Computed values

Calculations on a surface Co atom (bonded to 9 Co, and to Cl of the adsorbate; 0.1 Å above the adsorbate-free surface's top heavy atom; one of 3 alike) beside reacted HCl (split into Cl (on Co) and H (on Co)) on Co(0001) (clean surface) (adsorbed at an areal density of 1.19/nm²) with RPBE ΔSCF on r2SCAN+rVV10 geometries (remark: its calibration, in a metal, may not carry over; other products may be lower; about the mean of a spin-split line) yield a Co 2p3/2 binding energy (referenced to the Fermi level, calibrated to one measured line) of 778.10 eV. Calculations on a surface Co atom (bonded to 7 Si, and to N of the adsorbate; 0.2 Å below the adsorbate-free surface's top heavy atom) beside intact adsorbed N2 on uncovered (111) face of CoSi2 with a terminal silicon–cobalt–silicon trilayer (adsorbed at an areal density of 0.91/nm²) with PBEsol ΔSCF on r2SCAN+rVV10 geometries (remark: its lab check passed, but had no case like this; its calibration, in a metal, may not carry over) yield a Co 2p3/2 binding energy (referenced to the Fermi level, calibrated to one measured line) of 778.73 eV.